Calculated properties

Formula	Space group	Functional	Remark	net magnetization [μB/atom]
BaTb₂PdO₅	Pnma	r2SCAN meta-GGA	4f moments left out	0.00
Ba₃LaInP₄	P4̄3n	HSE06 hybrid DFT	-	0.00
BaCaTaN₃	C2/c	r2SCAN meta-GGA	-	0.00
Cs₃As₆P	P4₁	r2SCAN+rVV10	-	0.00
Na₅Cd₁₂In₁₂	I4̄3m	r2SCAN meta-GGA	-	0.00
TiNbC₂	I4₁/amd	r2SCAN meta-GGA	-	0.00
Ag₂CdSiO₄	I4̄	r2SCAN meta-GGA	-	0.00
Sc₁₂Ni₆Ge	Im3̄	r2SCAN meta-GGA	-	0.04
Ru₄AlSi₃	P4/mmm	r2SCAN meta-GGA	-	0.00
Cs₂W₃Mo₃Se₆	P6̄	r2SCAN+rVV10	-	0.00
Th2S3-type Ti₂O₃	-	r2SCAN+U	-	0.00
CoSnTa₂O₈	Cmcm	r2SCAN+U	-	0.00
Cs₂AgAlSb₂	Ibam	r2SCAN+rVV10	-	0.00
Tl₂WO₃(TeO₃)	P2₁3	r2SCAN meta-GGA	-	0.00
NaAl(CN₂)₂	Pnma	r2SCAN+rVV10	-	0.00
V₂W₂O₁₁	C2/m	r2SCAN+U	-	0.00
LiBe₂GaSe₄	I4̄	r2SCAN+rVV10	-	0.00
Ca2Bi2O7	Imma	r2SCAN meta-GGA	-	0.00
Ba₇Bi₈O₂₄	P4̄m2	r2SCAN meta-GGA	-	0.00
TiTaOs₄AlSi	P4/mmm	HSE06 hybrid DFT	-	0.00
simple cubic BaBiO₃	-	r2SCAN meta-GGA	-	0.00
Mn₃B₄	Immm	r2SCAN meta-GGA	-	1.00
Tc₂OsC	P6̄m2	r2SCAN meta-GGA	-	0.00
Li₂CrF₄	C2/m	r2SCAN+U	the magnetic order is undecided	0.57